formula	case	theory	remark	vertical charge transition level above the GaN VBM (charge +2 → +1) [eV]	E(q = +1, geometry of q = +2) − E(q = +1, relaxed geometry) [eV]	vertical charge transition level above the GaN VBM (charge +1 → +2) [eV]	E(q = +2, geometry of q = +1) − E(q = +2, relaxed geometry) [eV]	offset ΔQ of the potential energy minima in the configuration coordinate diagram, +2/+1 [amu^½ Å]
an N vacancy near the interface of SiO2 on the polar faces of GaN	3.2 Å into the GaN from interface 2, the N face, (000-1), of GaN against SiO2, at a site bonded to 4 Ga	HSE06	one site in one model; a metastable level; not converged with the cell's size; this method missed its lab check; includes rebonding	1.82	1.03	-0.16	0.96	10.8